Simulation summary

We ran DFT (PBEsol) on Ni$_4$Cu$_5$Al$_3$ [P3m1] and found that its formation energy is -0.29 eV per atom.

When SbSiSe [P4/nmm] is calculated with HSE06 hybrid DFT (remark: doubtful: it includes the strain energy of another functional's geometry), the formation energy is 0.29 eV per atom.

We ran rev-vdW-DF2 on NiGeS$_2$ [P4/nmm] and found that its formation energy is -0.18 eV per atom.

When Cu$_3$AgZn$_2$Si$_2$Te$_8$ [C2] is calculated with HSE06 hybrid DFT, the formation energy is -0.29 eV per atom.

When Co$_3$Cu$_5$ [P4/mmm] is calculated with DFT (PBEsol), the formation energy is 0.14 eV per atom.

We ran r2SCAN+rVV10 on AuNi$_4$In [Cmmm] and found that its formation energy is 0.02 eV per atom.

We ran r2SCAN meta-GGA on SnSi$_2$O$_6$ [C222] (P2 order with 33% unlike pairs) and found that its formation energy is -2.47 eV per atom.

We ran PET-MAD-S 1.6+D3(BJ) (machine-learned potential) on LuClAt$_2$ [R3m] and found that its formation energy is -1.57 eV per atom.

When Al5BP6 [C2/m] is calculated with DFT (PBEsol), the formation energy is -0.15 eV per atom.

We ran HSE06 hybrid DFT on V$_3$SnGe$_5$ [C2] and found that its formation energy is -0.08 eV per atom.

We ran r2SCAN+D3(BJ) on LaZnGeI [R$\bar{3}$m] and found that its formation energy is -1.10 eV per atom.

When HfTi$_2$V$_2$N$_5$ [R3m] is calculated with DFT (PBEsol), the formation energy is -1.58 eV per atom.

When Hf$_3$WO$_8$ [P$\bar{4}$m2] is calculated with TPSS (remark: doubtful: it includes the strain energy of another functional's geometry), the formation energy is -3.01 eV per atom.

We ran HSE06 hybrid DFT on Ca2CuGa3Al4 [P-4m2] and found that its formation energy is -0.34 eV per atom.

When TaAlSi [P3$_1$12] is calculated with r2SCAN meta-GGA, the formation energy is -0.35 eV per atom.

When Ge$_6$SiC [P3m1] is calculated with mBEEF, the formation energy is 0.33 eV per atom.

We ran HSE06 hybrid DFT on Ba$_2$SrV$_2$O$_8$ [R$\bar{3}$m] and found that its formation energy is -3.00 eV per atom.

We ran r2SCAN meta-GGA on MoNi$_2$Cu [I4/mmm] and found that its formation energy is 0.11 eV per atom.

We ran DFT (PBEsol) on ScBiRu$_2$O$_6$ [C2/m] and found that its formation energy is -1.28 eV per atom.

We ran r2SCAN meta-GGA on URhSn$_5$ [P4/mmm] and found that its formation energy is -0.21 eV per atom.

We ran vdW-DF-cx on BaPdSb$_2$ [Cmcm] (remark: doubtful: it includes the strain energy of another functional's geometry) and found that its formation energy is -0.84 eV per atom.

When PdPtTe$_4$ [Pca2$_1$] is calculated with r2SCAN meta-GGA, the formation energy is -0.29 eV per atom.

When Ga$_2$AlAs$_3$ [Cmc2$_1$] (Cmc21 order with 33% unlike pairs) is calculated with HSE06 hybrid DFT, the formation energy is -0.52 eV per atom.

We ran GAM on C$_{18}$H$_4$I$_4$N$_4$S$_4$ [P$\bar{1}$] (remark: doubtful: it includes the strain energy of another functional's geometry) and found that its formation energy is 0.09 eV per atom.